{"compound": "Si(111) with singly terminated top-layer atoms (7.8 per nm² carrying F instead of H, any others keeping H)", "system": "recoil ejection of SiF from the surface, kick along the outward normal to the group SiF as a whole, which has 3 Si-Si bonds to the surface and whose Si lies 1.61 Å below the highest atom, 1.15 nm² cell at 0 K, one trajectory after a recoil of 7.607 eV", "method": "r2SCAN molecular dynamics", "change in potential energy ΔU at t = 114.76 fs [eV]": 6.30}
{"compound": "m-hafnium oxide", "system": "nickel substituting for hafnium (NiHf), charge 0, spin 1, about C1 symmetry, nucleus: O with 1 Ni at 2.08 Å and 3 Hf at 2.09 to 2.20 Å, 2.08 Å from the atom with the most spin", "method": "r2SCAN on HSE06 geometries", "remark": "the ground state is unsure", "oxygen-17 quadrupole coupling constant (QCC) [MHz]": -2.02, "site spin magnetisation (Voronoi-cell integration) [electrons]": 0.084}
{"compound": "electron-attachment-induced fragmentation of vapor-phase InOBr into InO⁻ and neutral Br", "method": "PBE0-D3(BJ)//ωB97X-D3(BJ)", "remark": "not checked against measurements", "thermochemical onset at 0 K [eV]": 0.63}
{"compound": "interstitial C at the asymmetric 33.6° grain boundary (-2 -13 5)/(-3 -3 2) (Σ33) in bcc Mo", "system": "site ranked 8 of 76 from the most stable by a learned potential, 0.72 solute atoms per nm²", "method": "LAK + Landauer transport", "remark": "the same calculation in r2SCAN missed its lab check on pure metals' clean boundaries", "RA_doped − RA_clean [fΩ m²]": -0.003, "resistance-area product [fΩ m²]": 0.884, "mean electron reflectivity seen from the (-2 -13 5) grain [%]": 51.2, "mean electron reflectivity seen from the (-3 -3 2) grain [%]": 50.6, "specific Landauer conductance (per unit area) [×10¹⁵ S/m²]": 0.5758}
{"compound": "Rh adatom on Rh-terminated Pnma Rh2Si(100)", "system": "ideal cut, lowest-energy termination", "method": "DFT-PBEsol", "remark": "the same calculation in r2SCAN missed its lab check on pure metals' adatoms", "E_m (∥ [010]) [eV]": 1.19, "Arrhenius activation energy for diffusion (formation + migration) in direction [010], stoichiometric material at 300 °C [eV]": 1.75}
{"compound": "amorphous In-Ga-Zn oxide (In:Ga:Zn = 1:1:2)", "system": "In atom (with a share of the trapped electrons; neighbours O at 2.14, 2.27, 2.31 and 2.50 Å; nearest metal In at 2.93 Å; 2.01 Å from the defect) at an O vacancy (charge 0; the missing O was bonded to 2 In and 1 Ga; nearest metals In at 2.0 Å, In at 2.4 Å, Ga at 2.6 Å, Zn at 3.1 Å and In at 3.8 Å)", "method": "DFT-r2SCAN", "remark": "not checked against measurements; a learned potential made the glass; with the core hole its sign may differ", "initial-state indium 1s core-electron binding energy minus its mean value in the film without defects [eV]": 0.31, "initial-state In 1s core-level shift (CLS) from the same atom's binding energy in the pristine structure [eV]": 0.47}
{"compound": "electron ionization of gaseous CoI(CO)2 with neutral loss of CoI(CO) to leave CO⁺ and 2 free electrons", "method": "ωB97M-V//ωB97X-D3(BJ)", "remark": "not checked against measurements", "thermochemical onset at 0 K [eV]": 15.08}
{"compound": "WSi2", "system": "(1 1 -1) surface, C11b structure, unreconstructed, vicinal to (110), second lowest-energy edge termination in PBEsol at midway chemical potentials, whose least coordinated atom is Si with 5 neighbours, stoichiometric", "method": "DFT-PBEsol", "remark": "not checked against measurements", "γ_surf [J/m²]": 2.71}
{"compound": "fcc Cu(111) / W-terminated W5Si3-type W5Si3(110) junction", "system": "listed from the bottom up, matched at 12:2 surface cells, strained by up to 1.8%, close-packed rows parallel", "method": "RPBE", "remark": "the same calculation in r2SCAN missed its lab check; an idealized interface; a lower structure may exist", "work of adhesion between bottom Cu and top W5Si3 [J/m²]": 2.86}
{"compound": "a-In-Zn-O (cation ratio In:Zn = 1:3)", "system": "Zn atom (bonded to 4 O; 3.43 Å from the defect) at an O vacancy holding two H (charge 0; as two H on metals; the missing O was bonded to 3 In and 1 Zn; nearest metals In at 2.1 Å, Zn at 2.1 Å, In at 2.2 Å, In at 2.6 Å and Zn at 2.9 Å)", "method": "HSE06 on r2SCAN geometries", "remark": "such values missed their lab check; a learned potential made the glass", "⁶⁷Zn quadrupole coupling C_Q (eQV_zz/h) [MHz]": 7.9}
{"compound": "copper dialuminide", "space_group": "I4/mcm", "system": "hafnium substituting for aluminum (HfAl)", "method": "DFT-r2SCAN", "remark": "not checked against measurements", "defect formation energy of dissolved Hf, chemical potentials fixed by bulk Hf and bulk Al [eV]": -0.42}
{"compound": "gas-phase dissociation B(CH2tBu)Cl2 → BCl2 + CH2tBu", "method": "r2SCAN-D4//ωB97X-D3(BJ)", "remark": "not checked against measurements", "bond dissociation energy at 0 K [eV]": 4.00}